DFT results

1. amorphous Ga-Zn-O with Ga:Zn = 2:1, O atom (bonded to 2 Ga and 1 Zn; 3.88 Å from the defect) at interstitial H (charge +1; as a hydroxyl; nearest metals Ga at 2.3 Å, Zn at 2.5 Å, Zn at 2.5 Å, Ga at 2.9 Å and Ga at 3.1 Å): DFT (r2SCAN) (remark: such values missed their lab check; a learned potential made the glass) quadrupole coupling C_Q of ¹⁷O 5.09 MHz, field-gradient asymmetry η 0.72
2. non-crystalline In–Ga–Zn oxide with [In]:[Ga]:[Zn] = 1:4:1, O atom (bonded to 2 Ga and 1 Zn; 3.31 Å from the defect) at interstitial H (charge -1; as a hydroxyl; nearest metals Ga at 2.5 Å, Zn at 2.7 Å, In at 2.7 Å, Ga at 3.0 Å and In at 3.0 Å): DFT (r2SCAN) (remark: such values missed their lab check; a learned potential made the glass; it may ionize in a larger cell; metals trap two of the electrons, and in HSE06 such forms are almost never as stable as charge +1; includes a lasting rearrangement of the glass) quadrupole coupling C_Q of ¹⁷O 3.94 MHz, field-gradient asymmetry η 0.69